Computed values

uncovered (111) face of palladium, Cl atom (in Cl4W; bonded to W) of the adsorbed product of the step WCl5 → WCl4* + Cl*, coverage 0.95 per nm² | r²SCAN+rVV10 (remark: the product may have lower forms) | interatomic distance between bonded Cl and W atoms 2.30 Å | height h above the top non-H atom of the adsorbate-free slab 2.9 Å
bare (010) surface of NiSi (space group Pnma, b < a and b < c), Cl atom (in Cl4W; bonded to W) of reacted WCl5 (split into Cl4W (on Ni and Si) and Cl (on Si)), coverage 0.89 per nm² | r²SCAN+rVV10 (remark: the thin slab distorts; the surface is metastable, as it has a lower form; other products may be lower) | interatomic distance between bonded Cl and W atoms 2.27 Å | height h above the top non-H atom of the adsorbate-free slab 4.0 Å